Calculated properties

At the HSE06 on r²SCAN+rVV10 geometries level, ZrO2 in the monoclinic P21/c phase, V substituting on 3.12% of cation sites and N on 1.56% of anion sites (stress-free, one quasi-random Zr31VO63N cell) (remark: not checked against measurements) shows a HOMO energy relative to the polar Pca2_1 phase, anion-aligned of -0.10 eV and a conduction-band offset relative to the polar Pca21 phase (anion-aligned) of 0.02 eV.